| formula | symmetry | system | functional | remark | result | expt. |
|---|---|---|---|---|---|---|
| nickel phosphorus trisulfide (NiPS3) | - | free-standing 2D crystal, +4.5% biaxial strain in its plane | PET-OMAD-S (machine-learned potential) | without LO-TO splitting | maximum zone-center phonon frequency (no LO-TO splitting) 497 cm^-1 | - |
| VPbO4 | Cmmm | - | DFT-PBEsol | not the ground state | ΔHf -1.6 eV/atom | - |
| Ru5Rh | P-6m2 | - | DFT-PBEsol | - | ΔHf 0.0 eV/atom | - |
| KLaTi2O6 | Pmm2 | - | PET-MAD-S 1.6 (machine-learned potential) | - | atomic volume 12 Å³ per atom | - |
| K3Cl2Br | P-6m2 | P-6m2 order with 25% unlike pairs | DFT-PBE | - | ΔHf -1.9 eV/atom | - |
| niobium(V) oxide (Nb2O5) | I4/mmm | - | DFT (LDA) | - | density 3.416 g/cm³; average distance from each atom to its closest neighbor 1.894 Å; cell length a 5.196 Å; unit-cell parameter c 9.570 Å; average distance from the Nb site to its 5 nearest neighbors 1.902 Å | Nb2O5 (phase not stated): density 4.47 g/cm³ |
| Au2PbSnO4 | P-3m1 | at 10 GPa | DFT-PBE | - | atomic volume 16 Å³ per atom | - |
| HfSiC2 | P3m1 | - | PET-OMat-S (machine-learned potential) | - | wavenumber of the lowest-lying optical phonon at the Brillouin zone centre (negative if imaginary) 13.63 cm^-1 | - |
| Cd4S3Te | Cm | - | DFT-PBEsol | - | electron band mass 0.09 m0 | - |
| tungsten disulfide (WS2) | - | free-standing 2D crystal, +1.6% biaxial strain in its plane | GFN1-xTB (tight binding) | - | calculated min. direct gap 1.897 eV | - |
| rock-salt ScN | Fm-3m | -1.5% biaxial strain in the (001) plane | TPSS | - | strain energy per atom 8.751 meV/atom; mean in-plane stress σ∥ (positive = tensile) -7.728 GPa | - |
| MoZrSe2Te2 | - | free-standing 2D crystal | DFT-PBE | doubtful | vacuum work function 5.0 eV | - |